Task: estimate the PBEsol+SOC result for Hg on the Al site in AlSCl [P2$_{1}$/m] (site fraction 1/8).
Answer: net spin moment of the cell 0.975 μB, largest spin moment on one atom 0.354 μB and largest orbital moment on one atom, in size 0.013 μB

Q: What does r2SCAN+D3(BJ)-ATM give for Bi on the Sn site in Sn$_{2}$HfBa$_{3}$O$_{9}$ [P-3m1] (25% Bi doping) (remark: doubtful)?
A: The net spin moment of the cell is 0.440 μB and the largest spin moment on one atom is 0.077 μB.

Task: estimate the LDA result for a Sr substitutional on K (Sr_K) in vacancy-ordered double perovskite TiK2Cl6 (1/8 substitution).
Answer: net spin moment of the cell 1 μB and largest spin moment on one atom 0.231 μB

Q: What does HSE03 give for Pd on the Ni site in NiLaO$_{2}$ [P4/mmm] (site fraction 1/8)?
A: The net spin moment of the cell is 0.074 μB and the largest spin moment on one atom is 1.052 μB.

Task: estimate the rVV10 result for Mn on the Sb site in rhombohedral Sb$_{2}$Te$_{3}$ (site fraction 1/14).
Answer: net spin moment of the cell 4 μB and largest spin moment on one atom 3.902 μB

Task: estimate the mBEEF result for a neutral Sr monovacancy in NbCoSr$_{2}$O$_{6}$ [Fm-3m] (calculated in a cell of 40 atoms) (remark: doubtful).
Answer: net spin moment of the cell 18 μB

Q: What does r²SCAN give for Ni on the Zn site in ordered chalcopyrite SnZnP$_{2}$ (site fraction 1/8) (remark: doubtful: the moment doesn't fit the electron count, so bands are partly filled on this k-mesh)?
A: The net spin moment of the cell is 1.19 μB and the largest spin moment on one atom is 0.654 μB.

Task: estimate the r²SCAN result for Pb on the Ti site in TiSrF$_{5}$ [C2/c] (site fraction 1/4).
Answer: net spin moment of the cell 2 μB and largest spin moment on one atom 0.740 μB

Task: estimate the r2SCAN+rVV10 result for a neutral Ca-on-Sc antisite (site 1 of 2) in CaSc2MoO6 [R3] (40-atom cell).
Answer: net spin moment of the cell 7 μB and largest spin moment on one atom 1.169 μB

Q: What does HSE06 give for O on the F site (5-fold site) in CuFr$_{2}$F$_{5}$ [P4/mmm] (5% O doping) (remark: doubtful: the cells may differ in a second way, such as a distortion that only some of them made, so their differences needn't come from the stated change)?
A: The net spin moment of the cell is 5 μB and the largest spin moment on one atom is 1.195 μB.

Task: estimate the PBEsol result for a neutral F interstitial defect in NaO [Cmce] (calculated in a cell of 32 atoms).
Answer: net spin moment of the cell 0.995 μB and largest spin moment on one atom 0.093 μB

Task: estimate the r2SCAN+rVV10 result for Cd on the In site (site 1 of 3) in Al$_{3}$GaIn$_{3}$N$_{7}$ [Cm] (site fraction 1/6) (remark: doubtful: the moment doesn't fit the electron count, so bands are partly filled on this k-mesh).
Answer: net spin moment of the cell 0.506 μB and largest spin moment on one atom 0.252 μB

Q: What does PBEsol+SOC give for Y substituting for Ru in SrRu2O6 [P-31m] (16.7% Y) (remark: doubtful: the moment doesn't fit the electron count, so bands are partly filled on this k-mesh)?
A: The net spin moment of the cell is 1.228 μB, the largest spin moment on one atom is 1.178 μB and the largest orbital moment on one atom, in size is 0.062 μB.

Task: estimate the BEEF-vdW result for Si substituting for As in AsOF [Pna21] (1 in 8).
Answer: net spin moment of the cell 1 μB and largest spin moment on one atom 0.301 μB

Q: What does PBEsol+SOC give for P on the Se site (site 1 of 3) in PtSn$_{2}$S$_{3}$Se$_{3}$ [P3m1] (site fraction 1/12) (remark: doubtful: the moment doesn't fit the electron count, so bands are partly filled on this k-mesh)?
A: The net spin moment of the cell is 0.529 μB, the largest spin moment on one atom is 0.097 μB and the largest orbital moment on one atom, in size is 0.007 μB.

Task: estimate the rSCAN result for a neutral As monovacancy in In$_{2}$PAs [P3m1] (calculated in a cell of 36 atoms) (remark: doubtful).
Answer: net spin moment of the cell 0.248 μB and largest spin moment on one atom 0.024 μB

Q: What does PBEsol+D3(BJ) give for a neutral H monovacancy in LaHBr$_{2}$ [P6$_{3}$/mmc] (calculated in a cell of 32 atoms)?
A: The net spin moment of the cell is 1 μB and the largest spin moment on one atom is 0.246 μB.

Q: What does PBEsol give for Mn on the Sn site in alpha-PbO2-type SnO$_{2}$ [Pbcn] (25% Mn doping)?
A: The net spin moment of the cell is 3 μB and the largest spin moment on one atom is 2.493 μB.

Q: What does HSE06 give for S on the Br site in OsCs$_{2}$Cl$_{5}$Br [I4mm] (site fraction 1/4)?
A: The net spin moment of the cell is 9 μB and the largest spin moment on one atom is 1.798 μB.

Q: What does PBEsol give for Sb on the S site (site 3 of 5) in Zn$_{2}$Pb$_{3}$S$_{5}$ [Cm] (site fraction 1/15) (remark: doubtful)?
A: The net spin moment of the cell is 0.307 μB and the largest spin moment on one atom is 0.060 μB.

Task: estimate the r²SCAN result for C on the O site (site 1 of 2) in AlScO$_{3}$ perovskite [Pnma] (4.17% C doping).
Answer: net spin moment of the cell 2 μB and largest spin moment on one atom 1.048 μB

Task: estimate the PBEsol result for a neutral Cr monovacancy (4-fold site) in Cr$_{6}$MgP$_{4}$ [P-6m2] (calculated in a cell of 33 atoms) (remark: doubtful).
Answer: net spin moment of the cell 2.484 μB

Task: estimate the PBEsol result for a neutral O monovacancy (site 3 of 3) in TaKO$_{3}$ [Cmmm] (calculated in a cell of 30 atoms) (remark: doubtful: the moment doesn't fit the electron count, so bands are partly filled on this k-mesh).
Answer: net spin moment of the cell 1.042 μB and largest spin moment on one atom 0.063 μB

Task: estimate the r²SCAN result for Ge on the Ag site in alpha-AlAgO$_{2}$ (14.3% Ge doping).
Answer: net spin moment of the cell 0.999 μB and largest spin moment on one atom 0.248 μB